Calculations on a neutral N-site vacancy (VN) in BaPdN in No. 131 (24-atom supercell, referenced to the pure elements) with PBEsol yield a formation energy of 1.85 eV. Calculations on neutral antisite Mg on the Ga sublattice (MgGa) in Mg2FeGa3 in No. 194 (36-atom supercell, referenced to the pure elements) with SevenNet-l3i5 (machine-learned potential) yield a formation energy of 0.61 eV.